Computed values

Sr2In2O5 in C2/m | r2SCAN | constant-volume specific heat (Cv, 298 K) 0.391 J/(g K)
La13Gd3O24 in C2 | r2SCAN | constant-volume specific heat (Cv, 298 K) 0.323 J/(g K)
Mg4NiO5 in C2/m | r2SCAN+U | constant-volume specific heat (Cv, 298 K) 0.789 J/(g K)
tristrontium diphosphide (Sr3P2) in Ia-3 | r2SCAN+rVV10 | constant-volume specific heat (Cv, 298 K) 0.365 J/(g K)
cadmium telluromolybdate (CdMoTeO6) in P-421m | r2SCAN+rVV10 | constant-volume specific heat (Cv, 298 K) 0.399 J/(g K)
CsCoScSe3 in Cmcm | r2SCAN+rVV10 | constant-volume specific heat (Cv, 298 K) 0.301 J/(g K)
Sr2Cu2CoO2Se2 in I4/mmm | r2SCAN | constant-volume specific heat (Cv, 298 K) 0.376 J/(g K)
sodalite-type Li4Be3(AsO4)3Cl | r2SCAN | constant-volume specific heat (Cv, 298 K) 0.748 J/(g K)
Mg6PdO8 in Fm-3m | r2SCAN | constant-volume specific heat (Cv, 298 K) 0.721 J/(g K)
TiSi2O6 in C2/c | r2SCAN | constant-volume specific heat (Cv, 298 K) 0.704 J/(g K)
Cd4BeSe5 in I-4 | r2SCAN+rVV10 | constant-volume specific heat (Cv, 298 K) 0.273 J/(g K)
CuMn2InSe4 in I-42m | r2SCAN+rVV10 | constant-volume specific heat (Cv, 298 K) 0.314 J/(g K)